{"compound": "Ga₃PAs₂", "space_group": "No. 21", "system": "neutral point defect V_P, 24-site supercell", "method": "r2SCAN", "theoretical largest E_g near the Fermi energy [eV]": 0.228, "theoretical electronic gap between occupied and empty levels [eV]": 0.000}
{"compound": "ZrRuPdGa", "space_group": "No. 119", "system": "neutral point defect Ru_Ga, 32-site supercell", "method": "HISS", "average DOS within approximately ±0.4 eV of the Fermi level [states/eV per atom]": 0.278}
{"compound": "B1 indium monophosphide", "system": "point defect As_P, 1 of 27 replaced", "method": "MACE-MPA-0 (machine-learned potential)", "substitution energy [eV]": -0.1}
{"compound": "chalcopyrite CdGeP2", "space_group": "I-42d", "method": "HSE06", "median optical transition energy [eV]": 4.632}